ordered Na0.5Li0.5BF4 in P2_1/c by r2SCAN0 → energy of formation -3.27 eV/atom
CoRbF4 in C2/c by r2SCAN+U → net moment 0.00 μB/atom
lithium iron silicate (Li2FeSiO4) in Imma by r2SCAN+U → density 3.15 g/cm³, energy above competing phases 47 meV/atom
CuBiSeCl2 in Pnma by r2SCAN+D4 → density 6.08 g/cm³, energy above competing phases 26 meV/atom
TaCuO3 in R-3c by r2SCAN+rVV10 → density 8.90 g/cm³, energy above competing phases 74 meV/atom, cohesive energy 6.48 eV/atom
ThCaF6 in Fm-3m by PBE0 → energy of formation -4.21 eV/atom
Bi2ThCs2 in Ibam by r2SCAN+rVV10 → net moment 0.00 μB/atom
Bi2Ge3Te6 in R-3m, compare: mixture by PBEsol against the same mixture → energy in PBEsol above the mixture of its competing phases -24 meV per atom
Bi2WO6 in Aea2 by HSE06 → computed least direct gap 3.14 eV
MnPO3F in P6_3mc, gap: HSE06, wavelength: 589, thickness: 500 by r2SCAN+rVV10 with independent particles and HSE06's gap, at long wavelengths → long-wave refractive index by independent particles 1.62, long-wave birefringence by independent particles 0.002
Cu2SrSb2 in P4/nmm by r²SCAN → energy of formation -0.50 eV/atom
inverse perovskite strontium lithium hydride in Pm-3m by HSE06 → computed least direct gap 3.94 eV
SFMO (Sr2FeMoO6) in P4/mmm by r²SCAN → density 5.70 g/cm³, cohesive energy 5.65 eV/atom, states at Fermi level 0.246 per eV per atom; vs expt.: Sr2FeMoO6 (double perovskite, P4/mmm): density 5714 kg/m³
PdRb2I2Br4 in I4/mmm by PBE → density 4.32 g/cm³, energy above competing phases 17 meV/atom, cohesive energy 2.41 eV/atom
WTeO6 in R-3 by r²SCAN → energy of formation -1.60 eV/atom
Be2MgAs2 in P-3m1 by PBE → density 3.97 g/cm³, energy above competing phases -51 meV/atom, cohesive energy 3.31 eV/atom
cesium chromium tribromide (CsCrBr3) in C2/c by r2SCAN+U → density 4.24 g/cm³, energy above competing phases -31 meV/atom
Rb3Ag3Sb2 in R-3m by r2SCAN+rVV10 → energy of formation -0.39 eV/atom
GaRbSi3As4 in Cm by r²SCAN → bulk modulus 35 GPa
Cs4Sb2Br3Cl9 in Cmm2 by HSEsol → net moment 0.00 μB/atom
iron monosilicide (FeSi) in I-4m2 by r²SCAN → largest atomic moment 2.45 μB, magnetisation 0.00 T, size of the spin polarisation at Fermi level 0.0 %, lead of parallel spins over the best other order -34 meV per magnetic atom; vs expt.: FeSi (phase not stated): saturation moment per atom 0.1 μB (5 K, disordered alloy, per Fe atom, magnetisation measurements)
RbGaS3 in P21/c by r²SCAN → net moment 0.00 μB/atom
ordered Hf0.8Zr0.2Te0.4S1.6 in P3m1 by r²SCAN → volume 25.3 Å³/atom
Mg2LiF5 in Cc by r²SCAN → volume 10.6 Å³/atom